Ti4PtS10 (C2/m) by r²SCAN+rVV10 → electron effective mass m* 0.84 mₑ
NaHgTe (C2/m) by r2SCAN → electron effective mass m* 0.30 mₑ
LiSc2BiO6 (R3), -0.75% biaxial strain in the (0001) plane by r²SCAN+rVV10+SOC → electron effective mass m* 0.77 mₑ
Pb4Bi4Se5Te5 (Pm) by r²SCAN+rVV10 → electron effective mass m* 0.22 mₑ
Ag2ScAlO4 (R-3m) by r2SCAN → electron effective mass m* 0.53 mₑ
sanmartinite (zinc tungsten oxide), at 20 GPa by PBEsol → electron effective mass m* 1.35 mₑ
scheelite strontium tungsten oxide (I41/a), ε_[110] = -3%, uniaxial by AK13 (remark: doubtful) → electron effective mass m* 4.33 mₑ
HfSiO4 (hafnium orthosilicate) (Cmmm), +2.4% isotropic strain within the (010) plane by HSE06 → electron effective mass m* 0.48 mₑ
SrCd5Se6 (C2/m) by r2SCAN → electron effective mass m* 0.31 mₑ
Sr3Ca5Ni2S12 (R32), -2.4% isotropic strain within the (11-20) plane by vdW-DF3-opt2 (remark: doubtful: the gap is so narrow that the bands may be inverted) → electron effective mass m* 0.54 mₑ
AgTaO3 (Pm-3m), on the lattice of KTaO3 by LDA → electron effective mass m* 0.33 mₑ
PbHfSiO5 (C2/c), -0.75% isotropic strain within the (100) plane by HSE06 (remark: doubtful) → electron effective mass m* 1.32 mₑ
NaLiGaSbS4 (P2/m), keeping the NaLiScSbS4 lattice by PBEsol (remark: doubtful) → electron effective mass m* 0.44 mₑ
WMo2S2Se4 (Cm) by rev-vdW-DF2 (remark: doubtful) → electron effective mass m* 0.61 mₑ
HfGeSi2O8 (P3), +1.6% biaxial strain in the (0001) plane, other dimensions held by r2SCAN → electron effective mass m* 0.62 mₑ
C6H8Br2N2Ni (P2/c) by rSCAN → electron effective mass m* 2.06 mₑ